Computed values

Calculations on Ti₃In [Pm3̄n] with DFT (r2SCAN) yield a principal EFG component V_zz at the Ti site of 1.92 ×10²¹ V/m², an electric field gradient asymmetry η at the titanium nucleus of 0.33, an abs(C_Q) for Ti of 11.5 MHz, a highest-frequency Ti NQR line of 2.43 MHz, a principal EFG component V_zz at the In site of 0.25 ×10²¹ V/m² and an electric field gradient asymmetry η at the indium nucleus of 0.71.

With r2SCAN+U shifted to the HSE06 gap, we obtain for Ba₂LuUO₆ [Fm3̄m] a refractive index n (λ → ∞) of 2.00, a high-frequency relative permittivity of 4.00, an index of refraction at 589 nm of 2.04, an Abbe coefficient of 37, a direct-transition absorption onset at α = 1 × 10⁴ cm⁻¹ of 5.34 eV and a calculated absorption threshold measured from the band-gap energy of 1.24 eV.

With DFT (r2SCAN), we obtain for CrV₃S₆ [P1̄] a DOS at E_F of 0.27 per eV per atom.

Calculations on Sr₂Pd₃Ge₂ [C2/m] with DFT (r2SCAN) yield an elastic constant C44 of 26.1 GPa, an elastic constant C55 of 26.6 GPa, an elastic constant C66 of 15.8 GPa, an elastic constant C15 of -10.8 GPa, an elastic constant C25 of -6.3 GPa and an elastic constant C35 of 15.6 GPa.